formula  symmetry  system  method  result
tetragonal CaZnSn2  P4/mmm, #123  -  PET-OMat-S (machine-learned potential)  Voigt–Reuss–Hill shear modulus 18.97 GPa; E_VRH 49.61 GPa; single-crystal elastic constant C11 63.58 GPa; single-crystal elastic constant C12 40.83 GPa; single-crystal elastic constant C13 28.75 GPa; single-crystal elastic constant C33 63.94 GPa
hexagonal WMoSe4  P-6m2, #187  +1.2% biaxial strain in the (0001) plane  PBE+D3(BJ)  cell parameter a 3.319 angstrom; cell parameter along the c axis 12.70 angstrom; theoretical density 8.167 g/cm3; mean NN distance 2.540 angstrom; min. W–1NN distance 2.543 angstrom; longest W–neighbour distance in the first coordination sphere 2.543 angstrom
TaGe2  I4/mmm  +3% uniaxial strain along [100]  r²SCAN  DOS near E_F (about ±0.2 eV) 0.258 states/eV per atom; mean Fermi velocity ⟨v_F⟩ 8.419 10⁵ m/s; E_strained − E_unstrained 9.504 meV/atom; stress along the uniaxial loading direction (positive for tension) 5.798 GPa
cubic CuLi2Sb  Fm-3m, #225  -  GGA-PBEsol  mean atomic volume 15.3 Å³/atom